First-principles data

compound & symmetry & case & method & remark & result \\
\hline
Ru(0001), with a full layer of H in fcc hollows & - & recoil ejection of H from the surface, kick along the outward normal to the H atom, which has 3 H-Ru bonds to the surface and is outermost, 1.01 nm² cell at 0 K, one trajectory after a recoil of 2.982 eV & r2SCAN molecular dynamics & - & increase in potential energy at t = 2.33 fs 0.59 eV; increase in potential energy at t = 5.17 fs 1.71 eV; increase in potential energy at t = 9.47 fs 2.50 eV; increase in potential energy at t = 14.95 fs 2.72 eV \\
CH₂CCCCH₂ adsorbed on the (010) surface of ScSi with mixed Sc/Si termination (lattice parameters c < a < b) & - & - & detailed balance with unit sticking on r2SCAN+rVV10//rev-vdW-DF2 & the same calculation in rev-vdW-DF2 missed its lab check on binding energies & log10(kd/s⁻¹) for desorption at 200 °C -20.4; log10(kd/s⁻¹) for desorption at 300 °C -13.7; log10(kd/s⁻¹) for desorption at 400 °C -9.0 \\
an extra Al atom in amorphous Ti47N33O20 & - & relaxed from the largest voids, mean over sites & DFT (r2SCAN) & a learned potential made the glass & QTAIM charge of Al at the saddle point of the hop with the smallest migration barrier 2.08 e; Bader volume of Al at the saddle point of the lowest-barrier hop 6.3 Å³; on-site magnetic moment of aluminum at the saddle point of the lowest-activation-energy hop 0.0 μB; dNN(Al) at the saddle point of the lowest-barrier hop 1.80 Å \\
SrTiO₃–BaZrO₃ perovskite superlattice with (001) orientation & - & 3 and 1 cation planes in turn, stress-free, space group Pc & DFT-LDA & not checked against measurements & computed Eg 2.23 eV \\
defect complex V_O + 2 F near the heterointerface of an amorphous HfO₂ film on amorphous InGa₃Zn₂O₈ & - & 0.1 Å into the amorphous HfO2 from interface 2 & hybrid DFT (HSE06) & one site in one model; the defect moves or rebonds away from this site; a lower structure may be missing; not checked against measurements & E_bind(2 F) referenced to free atoms, positive for binding, at EF = midgap of a-InGa₃Zn₂O₈ 5.56 eV; energy required to remove 2 F as free atoms, with EF at the CBM of amorphous InGa₃Zn₂O₈ 8.42 eV \\
bare RuAl(110) & - & surface Ru atom (bonded to 6 Al and 4 Ru, and to 2 C of the adsorbate; 0.2 Å above the adsorbate-free surface's top heavy atom) beside intact adsorbed Mo(CO)6, coverage 1.00 per nm² & PBEsol ΔSCF on r2SCAN+rVV10 geometries & its lab check passed, but had no case like this; its calibration, in a metal, may not carry over; at best metastable, as a reacted form is lower & Ru 3d5/2 binding energy (referenced to the Fermi level, calibrated to one measured line) 279.17 eV \\
monoclinic hafnium oxide & - & Mo_Hf, net spin 0 μB at charge +2 and 1 μB at charge +1 & HISS & - & generalised configuration coordinate offset ΔQ between the +2 and +1 charge states 1.81 amu^½ Å; maximum ionic displacement between the +2 and +1 charge states 0.14 Å \\
bare W(110) & - & reaction [CH3S]* + HfCp(NMe2)3 → NMe2* + [CH3S]Hf(C5H5)(NMe2)2 (HfCp(NMe2)3 = (cyclopentadienyl)tris(dimethylamido)hafnium) at a full inhibitor layer of methanethiol (bound by MeSH → CH3S* + ½ H2; 8.1 per nm²), less one molecule per cell,, 1.48 nm² cell & rev-vdW-DF2//r2SCAN+rVV10 & not checked against measurements; from a constrained structure, not a true saddle; the reference layer relaxed to a lower form & saddle-point energy relative to the isolated reactants 4.76 eV \\
gaseous BCl2(OiPr) & - & name: dichloro(isopropoxy)borane & PBE0-D3(BJ)//ωB97X-D3(BJ) & not checked against measurements & vertical IE 10.73 eV; adiabatic ionization energy 10.21 eV \\
the gas-phase ion-pair formation e⁻ + GaCl2(PH3) → GaCl(PH3)⁺ + Cl⁻ + e⁻ & - & - & B2GP-PLYP-D3(BJ)//ωB97X-D3(BJ) & not checked against measurements & reaction threshold energy from thermochemistry at 0 K 7.04 eV \\
gallium arsenide & - & nearest-neighbor Si_Ga–Vac_As pair, net spin 1 μB at charge +1 and 0 μB at charge 0 & DD-r2SCAN & one charge is never the lowest (negative U); such barriers missed their lab check, and real ones can be far lower & non-radiative electron-capture barrier by Marcus theory, starting from charge state +1 0.43 eV; Marcus barrier for valence-band hole capture by the 0 charge state 0.00 eV \\
gaseous Ba(OH)2 & - & name: dihydroxobarium & ωB97M-V//ωB97X-D3(BJ) & - & O 2p contribution to the orbital from which the electron is removed in vertical ionisation 96 %; root-mean-square (RMS) radius of the orbital from which the electron is removed in vertical ionization 2.2 Å \\
a single Cu adatom on Ta(110) with Mo in a quarter of its top layer & - & - & transition-state theory on r2SCAN+rVV10 & not checked against measurements; the program warned about an electronic state; the added element's arrangement is assumed & site-to-site jump frequency per path along the easiest direction at 25 °C 150000 s⁻¹; site-to-site jump frequency per path along the easiest direction at 100 °C 3.9e+06 s⁻¹; site-to-site jump frequency per path along the easiest direction at 250 °C 1.5e+08 s⁻¹; site-to-site jump frequency per path along the easiest direction at 400 °C 1.2e+09 s⁻¹ \\
gaseous ZrCp(NEt2)3 & - & - & PBE0-D3(BJ) & - & total dipole moment 0.36 D; HOMO level -5.57 eV; computed E_gap (HOMO-LUMO) 5.33 eV; zero-point vibrational energy (ZPVE) 1313.8 kJ mol⁻¹; standard entropy S° at 298 K 735 J/(mol K); harmonic vibrational frequency of the most intense IR band 2999 cm-1 \\
pristine rutile SnO₂(110) & - & etch step Cl2(g) → Cl (on 1 O) + Cl (on 1 Sn) (Cl2 breaking its Cl-Cl bond), 1.29 nm² cell & r2SCAN+rVV10 & sensitive to the slab's thickness & change in the slab's outward dipole per simulation cell from the unreacted surface to the products before desorption -0.05 e Å \\
(111) face of silicon in which each topmost atom carries one OH & - & C atom (in C3H9Si; bonded to 3 H and Si; one of 3 alike) of the adsorbed product of the step O-H* + SiMe3(NMe2) → O-SiMe3* + HNMe2, coverage 0.87 per nm² & r2SCAN ΔSCF on r2SCAN+rVV10 geometries & not checked against measurements; an idealized termination; the product may have lower forms & C 1s core-level shift relative to C bonded to 3 H and one Si in gas-phase SiMe3(NMe2) -1.17 eV; C 1s core-level shift in the initial-state approximation, referenced to C bonded to 3 H and Si in gaseous Me3SiNMe2 -0.02 eV; final-state contribution to the C 1s core-level shift relative to C bonded to 3 H and Si in gas-phase SiMe3(NMe2) -1.15 eV \\
alpha-quartz silica & - & As_O, net spin 1 μB at charge +2 and 0 μB at charge +1, in a metastable form at charge +2 & hybrid DFT (HSE06) & the spin is unsure; a lower state was found; such values missed their lab check & lattice relaxation energy in charge state +2, starting from the relaxed structure of charge state +1 1.38 eV; Huang–Rhys S of the final charge state +2 after a vertical transition at the geometry of charge state +1 57; effective harmonic phonon energy of the q = +2 potential energy curve in the +2/+1 configuration coordinate diagram 19 meV; lattice relaxation energy in charge state +1, starting from the relaxed structure of charge state +2 1.66 eV; Huang–Rhys S of the final charge state +1 after a vertical transition at the geometry of charge state +2 92; effective harmonic phonon energy of the q = +1 potential energy curve in the +2/+1 configuration coordinate diagram 15 meV \\
gas-phase dissociative ionization e⁻ + ZrCpF2 → ZrCpF⁺ + F + 2 e⁻ & - & - & ωB97M-V//ωB97X-D3(BJ) & not checked against measurements & reaction threshold energy from thermochemistry at 0 K 12.69 eV \\
V3B2 & P4/mbm & r2SCAN structure & DFT (r2SCAN) & - & ρλ along the a axis at constant λ 16.9 ×10⁻¹⁶ Ω m²; ρλ along the c axis at constant λ 10.0 ×10⁻¹⁶ Ω m²; ρ·λ (constant-MFP model, with ρ taken as 3/Tr σ) 13.8 ×10⁻¹⁶ Ω m² \\
Ta₆S & P1̄ & r2SCAN structure, axes a < c < b & LAK + Boltzmann transport with a constant relaxation time & the same calculation in r2SCAN missed its lab check on Hall coefficients for a constant mean free path; the mean Hall coefficient's sign depends on the scattering that is assumed & ordinary Hall coefficient R0 in the weak-field limit at 295 K, averaged over directions (negative for electron-like carriers) -8.16 ×10⁻¹⁰ m³/C \\
copper & Fm3̄m & brittle cleavage along a (111) sheet of Pb solutes occupying Cu lattice sites, 4.52 Pb per nm² or 1 per 4 primitive cells of the plane, neutral cell, cut between atomic planes 2.06 Å apart & DFT (r2SCAN) & not checked against measurements & relaxed work of separation W_sep (both surfaces combined) 1.261 J/m^2 \\
the gas-phase dissociative ionization e⁻ + SbF2Cl → SbF2⁺ + Cl + 2 e⁻ & - & - & B2GP-PLYP-D3(BJ)//ωB97X-D3(BJ) & not checked against measurements & reaction threshold energy from thermochemistry at 0 K 12.19 eV \\
clean Y₂O₃(111), bixbyite (D5_3) structure & - & reaction Y* + TaCl5(g) → [1 Ta in Y's place, with 2 Cl adsorbed]* + YCl3(g) at a top Y atom (originally bonded to 5 O), 1.94 nm² cell & ωB97M-V//r2SCAN+rVV10 & not checked against measurements & ΔE_conv -5.33 eV \\
amorphous In-Ga-Zn oxide (In:Ga:Zn = 1:2:1) & - & O atom (neighbours Ga at 1.84 Å (which has 4 O), Ga at 1.86 Å (4 O), Zn at 1.89 Å (4 O); 2.48 Å from the defect) at an O vacancy (charge +2; the missing O was bonded to 3 Ga; nearest metals Ga at 2.5 Å, Ga at 2.7 Å, Ga at 3.3 Å, Zn at 3.3 Å and Zn at 3.4 Å) & DFT (r2SCAN) & not checked against measurements; a learned potential made the glass; includes a lasting rearrangement of the glass; without the cell's charged background, about 0.2 eV higher per unit of positive charge; with the core hole its sign may differ & initial-state contribution to the O 1s binding energy shift from the average over O atoms in the defect-free film 0.49 eV; O 1s BE shift (initial state only, same atom, defective minus pristine) 0.65 eV \\
gaseous CHF=CF & - & name: 1,2-difluorovinyl radical & B2GP-PLYP-D3(BJ)//ωB97X-D3(BJ) & a ground state's spin is unsure & adiabatic ionization energy 9.78 eV \\
wurtzite AlN with B on 8.33% of the cation sites & - & (0001) film at +1% biaxial strain, one quasi-random Al44B4N48 cell, uniform polarization reversal through the layered hexagonal structure & r2SCAN+rVV10 & not checked against measurements & polarization switching barrier 341.2 meV per formula unit; relative energy of the reversed state (initial state = 0, dopants not redistributed) 0.0 meV per formula unit \\
α-Si3N4 & P31c & H on N's site, on the 2a site with 3 Si neighbours at a mean 1.73 Å, with the pure elements as reservoirs & rev-vdW-DF2 with HSE06 band edges & not checked against measurements & formation energy with the Fermi level at midgap 4.93 eV; ground-state defect charge for EF − EV = Eg/2 0.00 e \\
interstitial Sb atom in OSG (SiCOH) with two methyl groups per three Si atoms & - & mean over cells' lowest sites & PBEsol on r2SCAN geometries & not checked against measurements; the glass is a bond-switching model & (2+/+) defect level above the top of the valence band 0.10 eV; (+/0) defect level above the top of the valence band 2.44 eV; (0/-) defect level above the top of the valence band 4.16 eV \\
gaseous SnH2(OMe2) & - & - & PBE0-D3(BJ) & - & Sn-L bond length (L bound through H) 1.785 Å; Sn-L bond length (L bound through O) 2.372 Å; q_IAO of the central Sn 0.22 e; q_Bader(Sn), central atom 0.85 e \\
gas-phase reaction VPhCl3 → VCl3 + Ph & - & - & ωB97M(2)//PBE0-D3(BJ) & not checked against measurements & DH_298 (bond dissociation enthalpy) 238.0 kJ mol⁻¹ \\
gaseous Y(C12H19N2)(C5H5)2 (C12H19N2 has SMILES CC(C)N=C([N-]C(C)C)C1=CC=CC1) & - & from the crystal with space group P21/c, 4 formula units per primitive cell & rev-vdW-DF2 & - & dipole moment magnitude 2.59 D; ⟨Y–N⟩ 2.335 Å; ⟨Y–C⟩ 2.655 Å \\
gas-phase dissociative electron attachment e⁻ + SiMeI2 → SiMeI⁻ + I & - & - & B2GP-PLYP-D3(BJ)//ωB97X-D3(BJ) & not checked against measurements & reaction threshold energy from thermochemistry at 0 K 0.85 eV \\